First-principles data

According to ωB97M-V/SMD//B3LYP-D4, Si–H bond scission by OH⁻(aq) in the SiGe model cluster Si(GeH<sub>3</sub>)<sub>2</sub>(SiH<sub>3</sub>)–H (associative attack at 1 molar etchant, with 3 more water molecules included explicitly) (remark: this method missed its lab check; in ωB97M-V/SMD it lies below a neighboring minimum, so is no barrier from that side) has a TS3 free energy referenced to the free reactants (H transfer, 25 °C) of 58.8 kJ mol⁻¹.
At the LC-ωPBE-D3(BJ)/SMD//B3LYP-D4 level, the reaction in water of the HF<sub>2</sub>⁻ anion with the silicon nitride model compound Si(NH<sub>2</sub>)F<sub>2</sub>-NHSiH<sub>3</sub> to break the Si–N bond (associative attack at 1 molar etchant, with 3 more water molecules included explicitly) (remark: this method missed its lab check; no saddle was found, so a constrained structure stands in for it) shows a Gibbs free energy of TS3 (Si-N bond cleavage) relative to the separated reactants at 25 °C of 26.7 kJ mol⁻¹.
According to ωB97M-V/C-PCM//B3LYP-D4, aqueous-phase Si–O bond scission by HF + H<sub>3</sub>O⁺ in the SiO<sub>2</sub> model cluster SiF<sub>3</sub>-OSi(OH)<sub>2</sub>F (microsolvated by 3 additional H2O, c(preassociated etchant) = 1 mol/L, associative path) (remark: this method missed its lab check; in ωB97M-V/SMD it lies below a neighboring minimum, so is no barrier from that side) has a TS3 free energy referenced to the free reactants (H transfer, 25 °C) of 43.8 kJ mol⁻¹ and a G(TS4) − G(separated reactants) for Si-O cleavage at 25 °C of 47.3 kJ mol⁻¹.
According to LC-ωPBE-D3(BJ)/SMD//B3LYP-D4, the aqueous cleavage of the Ge-O bond of Ge(OH)2F-OGe(OH)3 (a cluster model of GeO2) by acid hydrolysis with H3O⁺ (3 further explicit waters, etchant at 1 mol/L, associative path) (remark: this method missed its lab check; in ωB97M-V/SMD it lies below a neighboring minimum, so is no barrier from that side; probably too high, as the hydronium must stay beside the bond) has a TS3 free energy referenced to the free reactants (H transfer, 25 °C) of 37.9 kJ mol⁻¹.
According to PBE0-D3(BJ)/SMD//B3LYP-D4, H<sub>3</sub>O⁺-assisted Si–O bond cleavage by HF in the low-k organosilicate cluster model Si(CH<sub>3</sub>)(OH)<sub>2</sub>-OSiH<sub>3</sub> in aqueous solution (microsolvated by 3 additional H2O, c(preassociated etchant) = 1 mol/L, associative path) (remark: this method missed its lab check; in ωB97M-V/SMD it lies below a neighboring minimum, so is no barrier from that side) has a free energy of the third transition state (Si-O bond breaking with hydrogen transfer) with respect to the isolated reactants at 25 °C of 45.6 kJ mol⁻¹.
At the ωB97M-V/SMD//B3LYP-D4 level, the cleavage of the Si–O bond by H<sub>2</sub>SO<sub>4</sub> in water for the Si(OH)<sub>3</sub>-OSi(OH)<sub>3</sub> cluster model of SiO<sub>2</sub> (microsolvated by 3 additional H2O, c(preassociated etchant) = 1 mol/L, associative path) (remark: this method missed its lab check; in ωB97M-V/SMD it lies below a neighboring minimum, so is no barrier from that side) shows a Gibbs free energy of TS3 (Si-O bond cleavage) relative to the separated reactants at 25 °C of 56.2 kJ mol⁻¹.
At the ωB97M-V/C-PCM//B3LYP-D4 level, the cleavage of the Ga–As bond by H<sub>3</sub>PO<sub>4</sub> in water for the Ga(OH)<sub>2</sub>(H<sub>2</sub>O)-AsH<sub>2</sub> cluster model of GaAs (1 further explicit water, etchant at 1 mol/L, a path on which the metal first binds the new group) (remark: this method missed its lab check; in ωB97M-V/SMD it lies below a neighboring minimum, so is no barrier from that side; includes the metal's uptake of water; the metal may hold too few waters) shows a Gibbs free energy of TS3 (Ga-As bond cleavage) relative to the separated reactants at 25 °C of -12.9 kJ mol⁻¹.
According to r²SCAN-D4/SMD//B3LYP-D4, silicon nitride Si-N scission by OH⁻ with N(CH<sub>3</sub>)<sub>4</sub>⁺ (aqueous, cluster model Si(OH)<sub>3</sub>-NH<sub>2</sub>) (microsolvated by 3 additional H2O, c(preassociated etchant) = 1 mol/L, associative path) (remark: this method missed its lab check; in ωB97M-V/SMD it lies below a neighboring minimum, so is no barrier from that side) has a TS3 free energy referenced to the free reactants (H transfer, 25 °C) of -14.1 kJ mol⁻¹ and a G(TS4) − G(separated reactants) for Si-N cleavage at 25 °C of -13.0 kJ mol⁻¹.
According to r²SCAN-D4/SMD//B3LYP-D4, the aqueous cleavage of the Hf-N bond of Hf(NH2)3-NHHf(NH2)3 (a cluster model of a nitrogen-rich nitride of Hf) by H2O2 (keeping its O-O bond) (3 further explicit waters, etchant at 1 mol/L, a path on which the metal first binds the new group) (remark: this method missed its lab check; in ωB97M-V/SMD it lies below a neighboring minimum, so is no barrier from that side; includes the metal's uptake of water; the metal may hold too few waters; forms with a further bridge, which can be much lower, were left out) has a Gibbs free energy of TS3 (Hf-N bond cleavage) relative to the separated reactants at 25 °C of -452.5 kJ mol⁻¹.
According to PBE0-D3(BJ)/SMD//B3LYP-D4, the silicon nitride wet-etch step in which water, aided by NH<sub>3</sub>, cleaves the Si-N bond of the model cluster Si(NHSiH<sub>3</sub>)<sub>3</sub>-NH<sub>2</sub> in aqueous solution (associative attack at 1 molar etchant, with 3 more water molecules included explicitly) (remark: this method missed its lab check; in ωB97M-V/SMD it lies below a neighboring minimum, so is no barrier from that side) has a Gibbs free energy of TS3 (Si-N bond cleavage) relative to the separated reactants at 25 °C of 11.4 kJ mol⁻¹.
According to ωB97M-V/SMD//B3LYP-D4, the aqueous cleavage of the Hf-O bond of Hf(OH)3-OTi(OH)3 (a cluster model of doped or mixed HfO2) by HF with H3O⁺ (3 additional explicit water molecules, 1 M preassociated etchant, incoming ligand binds to the metal first) (remark: this method missed its lab check; no saddle was found, so a constrained structure stands in for it; includes the metal's uptake of water; the metal may hold too few waters; forms with a further bridge, which can be much lower, were left out) has a Gibbs free energy of TS3 (Hf-O bond cleavage) relative to the separated reactants at 25 °C of -58.4 kJ mol⁻¹.
At the PBE0-D3(BJ)/SMD//B3LYP-D4 level, the cleavage of the Ga–P bond by HBr in water for the Ga(OH)<sub>2</sub>(H<sub>2</sub>O)-PH<sub>2</sub> cluster model of GaP (3 additional explicit water molecules, 1 M preassociated etchant, incoming ligand binds to the metal first) (remark: this method missed its lab check; in ωB97M-V/SMD it lies below a neighboring minimum, so is no barrier from that side; includes the metal's uptake of water; the metal may hold too few waters) shows a Gibbs free energy of TS3 (Ga-P bond cleavage) relative to the separated reactants at 25 °C of -24.1 kJ mol⁻¹.